NbAlTe₂I₅ (No. 12) by r2SCAN+rVV10 -> total magnetic moment per atom 0.00 μB/atom
Co3GaGe2 (P6/mmm), double counting: fixed, kelvin: 600 by r2SCAN+DMFT at 600 K with a fixed double counting -> magnetic-ion share of the DMFT DOS at the gap edge where that share is smaller (0 if gapless or if a wide band sets the gap) 0.00 %
CsCuTiTe₃ (cesium copper titanium telluride) (No. 63) by r2SCAN+rVV10 -> ΔH_f -0.82 eV/atom
HfSbN (No. 166), (0001) face by r²SCAN -> surface energy 0.04 J m-2
BaMg₂₇B₄₈ (barium magnesium boride) (No. 189) by PBEsol -> total magnetic moment per atom 0.00 μB/atom
In₁₅GdGe₈Te₄₈ (No. 1) by r2SCAN+rVV10 -> ΔH_f -0.24 eV/atom
Mo₂AgLi₅Te₃Se₄ (No. 149) by r2SCAN+rVV10 -> ρ 5.43 g cm⁻³, energy relative to competing phases 98 meV/atom, E_coh per atom 3.58 eV/atom
Na₂CdTe₂ (sodium cadmium telluride) (No. 72) by G0W0 with spin-orbit coupling -> calculated energy band gap 2.61 eV
Li2AcInSe4 (I-42m) by r²SCAN -> hydrogenic donor ionization energy E_D 54.1 meV, effective donor Bohr radius a_D 9.1 angstrom, static relative permittivity ε_r screening a point charge 14.8
Zn₈RhGe₆TaO₂₄ (No. 2) by r2SCANh -> calculated band gap in the presence of spin-orbit coupling 2.57 eV, ρ 7.12 g cm⁻³, energy relative to competing phases 113 meV/atom
scandium monogermanide (No. 189) by r²SCAN -> ΔH_f -0.83 eV/atom
Cr₂Li₄Si₃O₁₀ (No. 15), neutral point defect V_O by r2SCAN+U -> total magnetic moment change ΔM upon vacancy formation 0.00 Bohr magnetons
V13O16 (I-42m) by r2SCAN+U -> atomic volume 10.4 A^3/atom
GaC2H6TeI (P1), Zn on Ga's site by the study of a defect (r2SCAN+rVV10, against HSE06's band edges) -> E_form (mid-gap Fermi level, growth conditions favoring the defect) 0.35 eV
vanadium oxyhydroxide (No. 87) by PBEsol -> incompressibility 94 GPa
NaPd₃Si₂ (sodium palladium silicide) (No. 191) by r²SCAN -> ΔH_f -0.54 eV/atom
ZrVSi (zirconium vanadium silicide) (No. 139) by r²SCAN -> largest atom-resolved magnetic moment 0.86 Bohr magnetons, J_s 0.00 T, magnitude of the spin polarisation P at the Fermi energy 0.00 %, FM stabilisation energy against the most favourable competing order -11.4 meV per magnetic atom
NaHf₂RuO₇ (sodium hafnium ruthenium oxide) (No. 63) by r²SCAN -> incompressibility 159 GPa
ScHf2Ti6N11 (P-1) by r²SCAN -> ρ 6.35 g cm⁻³, energy relative to competing phases 61 meV/atom, E_coh per atom 6.67 eV/atom, density of states at the Fermi level 0.23 per eV per atom
LaPd6Sn (P4/mmm) by r²SCAN -> ΔH_f -0.64 eV/atom
Ta₃Ni₂Si (tantalum nickel silicide) (No. 227) by r²SCAN -> degree of current spin polarization (negative when minority-spin dominated) 0.00 %, minimum plasma frequency over all directions 1.55 eV, plasma frequency maximized over polarization directions 1.55 eV, product of bulk resistivity and electron mean free path 31.1 10⁻¹⁶ Ω m², resistivity–mean free path product along the most favorable axis 31.1 10⁻¹⁶ Ω m², (ρλ)_max (worst axis) 31.1 10⁻¹⁶ Ω m²
Hf₄C₃O₂ (No. 164) by r²SCAN -> ΔH_f -1.85 eV/atom
SrCa(O2)2 (C2) by r2SCANh -> calculated minimum direct energy gap 5.21 eV, calculated band gap in the presence of spin-orbit coupling 4.71 eV, ρ 3.85 g cm⁻³, energy relative to competing phases 20 meV/atom
Al₇Zn₁₆Ag₇Tl₂Te₃₂ (No. 35), no spin by HSEsol -> ρ 5.70 g cm⁻³